Simulation summary

Crystal & Space group & Case & Functional & Cleaving energy [J/m²] \\
\hline
VP$_{2}$S$_{6}$ & R3 & nanosheet, 2-layer-thick film & PET-OMat-S+D3(BJ) (machine-learned potential) & 0.37 \\